DFT results

- Mn2 O8 Tc3 (C2/m): r2SCAN+U (remark: the magnetic order is undecided) magnetic moment per atom 0.0 μ_B/atom
- Au1 Br1 Rb2 (Fm-3m): r2SCAN+rVV10 K<sub>0</sub> 19 GPa
- K14Co8O23 (C2/m): r2SCAN+U K<sub>0</sub> 40 GPa
- yttrium hydride oxide (Pnma): DFT (r2SCAN) calculated E<sub>gap</sub> 3.3 eV [experiment: YHO (fcc): optical gap = 3.6 eV (film, direct allowed transitions, approximate value)]
- lutetium orthoborate (Cm): DFT (PBE) theoretical density 7.30 g/cc, E<sub>hull</sub> (compound itself excluded from the hull) 82 meV/atom, cohesive energy (E<sub>coh</sub>) 6.93 eV atom⁻¹ [experiment: LuBO3 (phase not stated): density = 6.9 g/cm³]
- Ca1 Cl6 Ra2 (Fm-3m): r2SCAN+rVV10 average volume per atom 28 Å³/atom
- Cs2 F6 In1 La1 (Fm-3m): DFT (PBE) average volume per atom 25 Å³/atom
- Ir1 Ru1 Sc2 (Fm-3m): DFT (r2SCAN) formation energy -0.9 eV atom⁻¹